Simulation summary

Q: What does PBEsol give for Pd1 Pt2 Si3 (P4mm, tetragonal)?
A: The density of states within about 0.4 eV of the Fermi level is 0.169 states/eV per atom.

Q: What does PET-MAD-S 1.6 (machine-learned potential) give for Al3 Ga5 N8 (P3m1, trigonal) (-0.5% uniaxial strain along [1-100])?
A: The energy relative to the unstrained cell is 0.234 meV/atom and the uniaxial stress, positive in tension is -1.451 GPa.

Q: What does r2SCAN give for In4P3As (Cm) (+1.5% biaxial strain in the (001) plane)?
A: The mean electron effective mass is 0.05 electron masses.

Q: What does rev-vdW-DF2 give for Ge1 Sb2 Se1 Te3 (R3m, rhombohedral) (remark: doubtful)?
A: The density of states within about 0.2 eV of the Fermi level is 0.198 states/eV per atom.

Task: estimate the rigid-ion Morse (force field) result for t-zirconium(IV) oxide (+3% shear strain between [001] and [100]) (remark: doubtful: this method may have relaxed the cell to another structure than the given one).
Answer: lowest optical phonon at the zone centre (negative if imaginary) 193.4 cm⁻¹

Task: estimate the MACE-MPA-0 (machine-learned potential) result for C1 Ca2 La1 P1 (P4mm, tetragonal) (at 2 GPa).
Answer: volume 23.8 Å³ per atom

Q: What does PBEsol give for hafnium titanate (C2/m, monoclinic)?
A: The lowest optical phonon at the zone centre (negative if imaginary) is 35.18 cm⁻¹.

Task: estimate the PBE result for Zr2Ge2TeO (P4mm).
Answer: density 6.892 g/cm³, mean distance to the nearest neighbour 2.636 Å, lattice constant a 3.537 Å, lattice constant c 9.077 Å and mean distance from the Te site to its 5 nearest neighbours 2.951 Å

Task: estimate the PBEsol result for Au3 Co3 Sn2 (Amm2, orthorhombic) (-3% uniaxial strain along [100], other dimensions held).
Answer: net magnetic moment 0.49 μB per atom

Q: What does PBE0@PBE give for a two-dimensional (2D) nanosheet of P1 Pb1?
A: The calculated smallest direct gap is 1.587 eV.

Q: What does WC give for As (Pm-3m)?
A: The bulk modulus is 86 GPa.
Experimentally, As (R-3m) has a bulk modulus of 63.1 GPa (298 K).

Q: What does PBE give for sodium lanthanum titanate (I-42m, tetragonal) (-1.2% biaxial strain in the (100) plane)?
A: The volume is 11.6 Å³ per atom.

Q: What does LDA+U give for SbFeO3 (R3c) (spins ferromagnetic)?
A: The net magnetic moment is 1.00 μB per atom.

Task: estimate the PBE result for Be4 Cd1 Se5 (I-4m2, tetragonal).
Answer: volume 19.5 Å³ per atom

Task: estimate the PBEsol result for AgNO3 (R-3c) (on the lattice of NaNO3).
Answer: mean distance to the nearest neighbour 1.492 Å and mean distance from the Ag site to its 6 nearest neighbours 2.391 Å

Q: What does PBE+U give for Hg1 Na4 O5 V1 (Cmcm, orthorhombic)?
A: The net magnetic moment is 0.00 μB per atom.